Calculated properties

Within rev-vdW-DF2, the reaction Cu(dmap)2(a) → Cu(CH3N(CH3)CH2CH(CH2)O)(dmap)(a) + H(a) on Al-terminated θ-CuAl2(001) predosed with 3.8 CH3 per nm² (1.83 nm² cell, dmap: 1-dimethylamino-2-propoxide) (remark: this method missed its lab check on clean surfaces' barriers; the surface itself rearranges; the layer rearranges into a higher form than its reference, and a lower one may exist; a pose with a barely broken bond is lower; an adsorbed state may be short-lived; the search may have missed a lower arrangement of the layer) is found to have an energy barrier for the surface reaction from the adsorbed initial state of 1.50 eV.
An ordered substitutional alloy with Co occupying 1/16 of the Ru sites in Ru in P63/mmc (neutral Ru15Co cell of symmetry P-6m2) was studied in r2SCAN, where its average lattice constant a (per host unit cell) equals 2.693 Å, its average c-axis length normalized to the host unit cell equals 4.242 Å and its Co magnetic moment equals 1.27 Bohr magnetons.